| Crystal | Symmetry | Case | Functional | Full width at half maximum of the emission band at 300 K for electron capture at charge 0 [eV] |
|---|---|---|---|---|
| InAlP2 | P-4m2, tetragonal | Pt_In | DD-RSH-CAM | 0.25 |